Crystal; Symmetry; System; Theory; Remark; Substitution energy E_sub [eV]
KAuBr6; P-1; Sr_K, 1 in every 4 substituted; r2SCAN+SOC; doubtful: it includes the strain energy of another functional's geometry; -1.92
CaIrFeGe2; I-4m2; Cu_Fe, 1 in every 5 substituted; r2SCAN+rVV10; -; -0.18
CdZn3Se2Te2; Pmm2; Cl_Se (next to 4 Zn), 1 in every 8 substituted; LDA; doubtful: it includes the strain energy of another functional's geometry; 0.87
Sr3Sc2Cu2O5Se2; I4/mmm; Bi substituting for Se, 1 in 4; r2SCAN+SOC; doubtful: it includes the strain energy of another functional's geometry; 2.64
Ca2ScBiO6; P21/c; Sn_Bi, 1 in every 4 substituted; r2SCAN+D3(BJ); -; -0.72
Hf4Zr3CN6; Cm; O_N (site 6 of 6), 1 in every 18 substituted; r2SCAN; -; -1.25
Mo5Ag2; I4/mmm; In substituting for Ag, 1 in 10; PBEsol; -; -0.72
Ga8Te4SeS3; Pm; Br_Te (site 4 of 4), 1 in every 8 substituted; PET-OMat-S (machine-learned potential); doubtful: it includes the strain energy of another functional's geometry; -0.01
Rh2NiZn4; I4/mmm; Au_Zn, 1 in every 16 substituted; vdW-DF2; doubtful: it includes the strain energy of another functional's geometry; 0.92
Nb5Si2P; Fmmm; Zn_Si, 1 in every 8 substituted; r2SCAN+rVV10; -; 1.12
KIO3; R3c; Rb substituting for K, 1 in 6; r2SCAN; -; -0.05
Cu2HgSnTe4; I-42m; Pb substituting for Sn, 1 in 4; r2SCAN; -; 0.27
Ga5AlAs5Sb; Cm; P_Sb, 1 in every 4 substituted; HSE06; doubtful: it includes the strain energy of another functional's geometry; -0.69
ordered Zr0.5Ti0.5Se2; P2/m; Ge_Se (next to 2 Ti and 1 Zr), 1 in every 16 substituted; r2SCAN; doubtful: it includes the strain energy of another functional's geometry; 3.41
Pb4Sn3S4Se3; Cm; As_S (site 3 of 4), 1 in every 12 substituted; PET-OMat-S (machine-learned potential); -; 1.16
Mg2In4Ga; P1; Zn_In (site 8 of 8), 1 in every 16 substituted; HSE06; -; 0.23
MgGeSn2O6; R3; Ga_Sn (site 2 of 2), 1 in every 8 substituted; TPSS; doubtful: it includes the strain energy of another functional's geometry; -0.37
SnGe5; C2221; Ga_Ge (site 2 of 4), 1 in every 20 substituted; LDA; -; 0.08
Mg2CdZn2Te5; I-4m2; Cu substituting for Mg, 1 in 10; r2SCAN+rVV10; -; 2.64
γ-indium monoselenide; R3m; Re_In (site 2 of 2), 1 in every 14 substituted; PBEsol; doubtful: it includes the strain energy of another functional's geometry; 4.22
pentamolybdenum trisilicide; C2/c; Li_Si (next to 8 Mo and 2 Si), 1 in every 12 substituted; PBEsol; -; 1.81
KScTl2I6; R3; Br_I (site 1 of 2), 1 in every 18 substituted; HSE06; -; -0.55
ordered CaIn2.5Ga0.5; I4/mmm; Pb_In (next to 4 Ca, 2 Ga and 6 In), 1 in every 20 substituted; PBEsol; -; 0.08
HfTiNi2Cu2In2; P-4m2; Tl_In (site 1 of 2), 1 in every 8 substituted; optPBE-vdW; doubtful: it includes the strain energy of another functional's geometry; 0.90